r2SCAN meta-GGA gives TaAl3 (space group I4/mmm, tetragonal) (D0₂₂ structure, equibiaxial tensile loading of the (110) plane, plane normal stress-free) a volume change (at 0.8% biaxial strain) of 1.4 %, a volume change (at 2% biaxial strain) of 3.5 %, a volume change (at 4% biaxial strain) of 7.0 %, a volume change (at 6% biaxial strain) of 10.7 %, a volume change (at 8% biaxial strain) of 14.5 % and a volume change (at 10% biaxial strain) of 18.4 %.